Task: estimate the transition-state theory on r2SCAN+rVV10 (no better than guessing on published processes) result for the initial uptake of tricarbonyl(cycloheptatriene)molybdenum after the inhibitor butylphosphonic acid (100 Pa; a layer with a one-molecule gap in each cell wherever it stays) on adsorbate-free TiN(100) paired with non-crystalline SiO2 bearing 4.1 OH per square nanometre (p_precursor = 10 Pa) (remark: this method missed its lab check on sticking probabilities; first steps on ideal surfaces, not a film's selectivity; one patch of a glass that a learned potential made; the slab has a lower form; this approach missed its lab check on selectivity; uptake on SiO2 may be too high; uptake on TiN(100) is rough).
Answer: log10 of the uptake rate on TiN(100) over that on SiO2 at 150 °C -27.8, log10 of the uptake rate on TiN(100) over that on SiO2 at 250 °C -23.0 and log10 of the uptake rate on TiN(100) over that on SiO2 at 350 °C -19.7